Simulation summary

Compound	Symmetry	Functional	Poisson's ratio (Voigt–Reuss–Hill average)	Empirical-model Hv [GPa]	Longitudinal sound velocity vl (polycrystalline) [km s⁻¹]	Transverse wave speed cT in a polycrystalline solid [km s⁻¹]	θD^el [K]	measured
C	Fd-3m	GGA-PBEsol	0.079	79.65	18.03	12.19	2228	Poisson's ratio 0.07 (diamond, CVD), Vickers hardness 7000 kgf/mm² (diamond), longitudinal speed of sound 18200 m/s (diamond, natural diamond), transverse speed of sound 12300 m/s (diamond), Debye temperature 2230 K (diamond, low-temperature value)
c-boron monophosphide	-	AM05	0.126	23.80	11.16	7.299	1048	Poisson's ratio 0.19, microindentation hardness 37 GPa (sphalerite, low-temperature form), Debye temperature 985 K